{"formula": "Sr3Ag9Zn2", "sg": "Immm", "xc": "HSE06", "formation enthalpy [eV atom⁻¹]": -0.18}
{"formula": "MnFe2Pt2Ni5", "sg": "P4/mmm, tetragonal", "xc": "PBEsol+DMFT", "largest paramagnetic-state d-shell local moment at long times [μB]": 3.326, "max. instantaneous d moment [μB]": 3.529}
{"formula": "LaTi2Rh2", "sg": "I4/mmm, tetragonal", "case": "neutral titanium antisite on the lanthanum site (Ti(La)), cell size N_atoms = 25", "xc": "HISS", "remark": "doubtful: a missing or small moment may come from starting with too little spin, or none", "average DOS within approximately ±0.4 eV of the Fermi level [states/eV per atom]": 0.755}
{"formula": "Mg2YCu2Ge2", "sg": "R-3m, rhombohedral", "case": "indium-for-germanium substitution (In(Ge)), 1 out of 8", "xc": "HSE06", "average DOS within approximately ±0.4 eV of the Fermi level [states/eV per atom]": 0.190}